Calculated properties

trigonal TaMn<sub>3</sub> (space group No. 156) by DFT-r2SCAN -> mass per unit volume 10.23 g/cm^3, E<sub>hull</sub> (compound itself excluded from the hull) 22 meV atom⁻¹, E<sub>coh</sub> 4.45 eV per atom, total density of states (TDOS) at E<sub>F</sub> 0.62 per eV per atom
orthorhombic ZnAlAsS (space group No. 24) by DFT-r2SCAN -> net magnetization 0.00 Bohr magnetons per atom
tetragonal SrNb<sub>2</sub>Sb<sub>2</sub>O<sub>9</sub> (space group No. 139) by a calculation of effective masses (r²SCAN on HSE06's structure, without spin-orbit coupling) -> electron density-of-states effective mass 1.00 m_e, hole density-of-states effective mass 4.98 m_e, mean hole effective mass m<sub>h</sub>* 4.05 m_e, smallest splitting between the lowest and next conduction bands near the conduction band minimum 0.00 eV, effective electron mass m<sub>n</sub>* in the direction of lowest mass 0.38 m_e, effective electron mass m<sub>n</sub>* in the direction of largest mass 4.60 m_e
Ti5In2C3 (space group R-3m) by linear response in r²SCAN -> electron-phonon coupling strength 0.148
triclinic LiLaW<sub>2</sub>O<sub>8</sub>(100) surface (space group No. 2) by DFT-r2SCAN -> VBM depth below vacuum 7.19 eV
SiTe (space group R3m), gap: HSE06, wavelength: 248, period: 100, width: 30, height: 150 by Meep, on r²SCAN+rVV10 -> wire-grid extinction ratio (ER) at λ = 248 nm 18.7 dB, transmission of the wire grid at 248 nm 43 %
rhombohedral K<sub>3</sub>Cu<sub>3</sub>P<sub>2</sub> (space group No. 166) by r²SCAN+rVV10 -> net magnetization 0.00 Bohr magnetons per atom
orthorhombic Sr<sub>3</sub>MoO<sub>6</sub> (space group No. 36) by DFT-r2SCAN -> ε<sub>s</sub> 8.1